DFT results

Within GGA-PBE, Sr2SnTiO6 (space group Fm-3m) (remark: doubtful) is found to have an electron effective mass of 3.26 m_e.

YAl3N4 (space group C2/m, no. 12) was studied in GGA-PBE, where its electron effective mass equals 0.49 m_e.

Within PBE+D4, Ga3AlN4 (space group R-3m, no. 166) ((0001) in-plane biaxial strain of +1.5%, no out-of-plane cell relaxation) is found to have an electron effective mass of 0.25 m_e.

ScTaO4 (space group Cmmm, no. 65) was studied in GGA-PBE (remark: doubtful), where its electron effective mass equals 0.85 m_e.

GeSi4C5 (space group I-4, no. 82) (under uniaxial strain of -3% in the [110] direction) was studied in GGA-PBEsol, where its electron effective mass equals 0.31 m_e.

Within LDA, RbLiCu2Te2 (space group P-3m1, no. 164) is found to have an electron effective mass of 0.10 m_e.

A sheet of ZrSSe (+0.5% biaxial strain in its plane) was studied in GGA-PBE, where its electron effective mass equals 0.42 m_e.

Within GGA-PBE, Ba2ZrTiO6 (space group P4/mmm, no. 123) (remark: doubtful) is found to have an electron effective mass of 0.67 m_e.

Within PBE+D3(BJ), ZnSnO2 (space group Imma, no. 74) is found to have an electron effective mass of 0.24 m_e.

Within GGA-PBEsol, Ba3Y2O5F2 (space group I4/mmm) (on the lattice of Ba3In2O5F2) is found to have an electron effective mass of 0.66 m_e.

Within LAK, BaCl2 (space group P-62m) (-1.5% uniaxial strain along [11-20]) is found to have an electron effective mass of 0.58 m_e.

WGePbO6 (space group P2, no. 3) (0.5 GPa) was studied in GGA-PBE, where its electron effective mass equals 1.64 m_e.

Within GGA-PBEsol, HfZrGe2O8 (space group I-4, no. 82) is found to have an electron effective mass of 0.77 m_e.

Within GGA-PBEsol, Cs2HgCl4 (space group P21, no. 4) is found to have an electron effective mass of 0.64 m_e.

Within GGA-PBEsol, a sheet of GaS (on the lattice of GaSe) is found to have an electron effective mass of 0.19 m_e.

HgZn4Te5 (space group I-4) was studied in GGA-PBEsol, where its electron effective mass equals 0.06 m_e.

Al8P7As (space group Cm, no. 8) (biaxial ε∥ = +2%, (010) plane) was studied in PBE+D3(BJ) (remark: doubtful), where its electron effective mass equals 0.21 m_e.

Within revPBE, BePdF6 (space group R-3, no. 148) (remark: doubtful) is found to have an electron effective mass of 3.54 m_e.

Within LDA, an atomically thin sheet of Ga4SeS3 (in-plane uniaxial ε = +0.8%, ⊥ shortest lattice translation) is found to have an electron effective mass of 0.19 m_e.

Within GGA-PBEsol, MgZn2Se3 (space group P3m1) is found to have an electron effective mass of 0.11 m_e.

Within SCAN, Li2ZrMoO6 (space group R3, no. 146) (remark: doubtful) is found to have an electron effective mass of 1.63 m_e.

Within GGA-PBEsol, GeSi5N8 (space group I-4, no. 82) is found to have an electron effective mass of 0.63 m_e.

AlB3N4 (space group P-4m2, no. 115) (biaxial ε∥ = -1.5%, (110) plane) was studied in GFN1-xTB (tight binding) (remark: doubtful), where its electron effective mass equals 2.08 m_e.

Within LDA, Li2ScBiS4 (space group C2/m, no. 12) (remark: doubtful) is found to have an electron effective mass of 0.94 m_e.

InAl5P6 (space group P3m1, no. 156) was studied in revPBE+D3, where its electron effective mass equals 0.33 m_e.

Within vdW-DF, layered Li2MnO3 (biaxial ε∥ = -1.5%, (001) plane) (remark: doubtful) is found to have an electron effective mass of 3.71 m_e.

Within GGA-PBEsol, HfZr3O8 (space group P-42m, no. 111) (biaxial ε∥ = -1%, (110) plane) is found to have an electron effective mass of 0.77 m_e.

Within PBE+D3, MgZn3O4 (space group Cm, no. 8) is found to have an electron effective mass of 0.20 m_e.

Within GGA-PBE, wurtzite CdS is found to have an electron effective mass of 0.12 m_e. Experiment gives it an electron mass of 0.21 m_e (hexagonal).

Within LDA, CsCdAs3O6 (space group R3, no. 146) is found to have an electron effective mass of 0.93 m_e.

ZnSiN2 (space group R-3m, no. 166) ([0001]–[11-20] shear strain: +1.8%) was studied in GLLB-SC, where its electron effective mass equals 0.42 m_e.

Within GGA-PBEsol, a sheet of GaGe2SbS5 (on the lattice of ScGe2SbS5) is found to have an electron effective mass of 0.19 m_e.